DFT results

Task: estimate the PBEsol on r2SCAN geometries result for vacancy-mediated titanium diffusion in purple gold in Fm-3m, cubic (substitutional on the Al site, paired with V_Al) (remark: not checked against measurements).
Answer: impurity–vacancy binding energy (positive if attractive) 0.04 eV

Task: estimate the r²SCAN result for In migration by the vacancy mechanism in ScAl in Pm-3m (on Al's site, paired with a vacancy of Al) (remark: not checked against measurements).
Answer: impurity–vacancy binding energy (positive if attractive) 0.05 eV

Task: estimate the r²SCAN result for Bi migration by the vacancy mechanism in Ni2Al3 in P-3m1 (on Al's site, paired with a vacancy of Al) (remark: not checked against measurements; the host rearranges differently round the pair and the lone vacancy; in the lowest pair an atom of Ni has filled the Al vacancy and left its own site empty).
Answer: impurity–vacancy binding energy (positive if attractive) 1.21 eV

Q: What does PBEsol on r2SCAN geometries give for Ni migration by the vacancy mechanism in TaB2 in P6/mmm (on Ta's site, paired with a vacancy of Ta) (remark: not checked against measurements)?
A: The impurity–vacancy binding energy (positive if attractive) is -0.01 eV.

Task: estimate the optB86b-vdW on r2SCAN geometries result for vacancy-mediated hafnium diffusion in Al3Ru2 in I4/mmm, tetragonal (from substitutional Hf on the Ru sublattice plus an Ru vacancy, the most stable pair having Hf on an Al site) (remark: not checked against measurements; the host rearranges differently round the pair and the lone vacancy).
Answer: impurity–vacancy binding energy (positive if attractive) 0.27 eV

Task: estimate the PBEsol on r2SCAN geometries result for vacancy-mediated cadmium diffusion in titanium mononitride in Fm-3m, cubic (substitutional on the Ti site, paired with V_Ti) (remark: not checked against measurements).
Answer: impurity–vacancy binding energy (positive if attractive) 0.03 eV

Task: estimate the RPBE on r2SCAN geometries result for vacancy-mediated zinc diffusion in dinickel silicide in Pnma, orthorhombic (Ni sublattice, paired with V_Ni, lattice parameters b < a < c) (remark: not checked against measurements).
Answer: impurity–vacancy binding energy (positive if attractive) 0.15 eV

Task: estimate the PBEsol on r2SCAN geometries result for Bi migration by the vacancy mechanism in NiSi2 in Fm-3m (on Si's site, paired with a vacancy of Si) (remark: not checked against measurements).
Answer: impurity–vacancy binding energy (positive if attractive) 0.91 eV

Q: What does PBEsol on r2SCAN geometries give for vacancy-mediated hafnium diffusion in molybdenum disilicide in I4/mmm, tetragonal (substitutional on the Mo site, paired with V_Mo) (remark: not checked against measurements; may not be converged with the cell's size)?
A: The impurity–vacancy binding energy (positive if attractive) is 0.08 eV.

Q: What does r²SCAN give for vacancy-mediated bismuth diffusion in tantalum mononitride in P-6m2, hexagonal (substitutional on the Ta site, paired with V_Ta) (remark: not checked against measurements; a structure wasn't relaxed in its final electronic state)?
A: The impurity–vacancy binding energy (positive if attractive) is 0.90 eV.

Q: What does optB86b-vdW on r2SCAN geometries give for vacancy-mediated hafnium diffusion in nickel monosilicide in Pnma, orthorhombic (Ni sublattice, paired with V_Ni, lattice parameters b < a < c) (remark: not checked against measurements; the host rearranges differently round the pair and the lone vacancy)?
A: The impurity–vacancy binding energy (positive if attractive) is 0.63 eV.